{"formula": "Al₄Ca", "sg": "I4/mmm", "case": "ideal stoichiometry", "xc": "RPBE + transition-state theory with r2SCAN vibrations", "remark": "the same calculation in r2SCAN missed its lab check on diffusion in compounds; a lower path may exist", "Arrhenius activation energy at 300 °C of the net-transport (not tracer) diffusivity of Ca (in the basal plane) [eV]": 2.64, "log10 of the net-transport (not tracer) diffusivity of Ca in cm²/s at 100 °C (in the basal plane)": -38.4, "log10 of the net-transport (not tracer) diffusivity of Ca in cm²/s at 300 °C (in the basal plane)": -25.9, "log10 of the net-transport (not tracer) diffusivity of Ca in cm²/s at 400 °C (in the basal plane)": -22.5}
{"formula": "CaSi", "sg": "Cmcm", "case": "stoichiometric crystal", "xc": "PBEsol + transition-state theory with r2SCAN vibrations", "remark": "the same calculation in r2SCAN missed its lab check on diffusion in compounds; a lower path may exist", "Arrhenius activation energy at 300 °C of the net-transport (not tracer) diffusivity of Ca (along b) [eV]": 2.78, "log10 of the net-transport (not tracer) diffusivity of Ca in cm²/s at 100 °C (along b)": -38.2, "log10 of the net-transport (not tracer) diffusivity of Ca in cm²/s at 300 °C (along b)": -25.0, "log10 of the net-transport (not tracer) diffusivity of Ca in cm²/s at 400 °C (along b)": -21.4}